pristine Cu(111), reaction C2H3O2* → CH3* + CO2 at a full inhibitor layer of acetic acid (bound by AcOH → C2H3O2* + ½ H2; 6.7 per nm²), 1.48 nm² cell / transition-state theory on rev-vdW-DF2//r2SCAN+rVV10 (remark: r2SCAN+rVV10 missed its lab check on layers' densities and losses; a surface atom is also pulled from its site; faster ways of decomposing weren't searched; with estimated vibrations) / log10 of the net rate per site in s⁻¹ at 150 °C, ignoring competing reactions: -15.5 / log10 of the net rate per site in s⁻¹ at 250 °C, ignoring competing reactions: -10.0 / log10 of the net rate per site in s⁻¹ at 350 °C, ignoring competing reactions: -6.3 / log10 of the net rate per site in s⁻¹ at 450 °C, ignoring competing reactions: -3.6